Simulation summary

| Compound | Space group | Case | Method | Remark | E_seg at the tighter in-plane site of the fault, negative for binding [eV] | E_seg at the most stable site near the fault, negative for binding [eV] |
|---|---|---|---|---|---|---|
| ruthenium | P6₃/mmc | substitutional Pt solute on the Ru site at a coherent (10-12) twin boundary | DFT (r2SCAN) | not checked against measurements | 0.131 | -0.169 |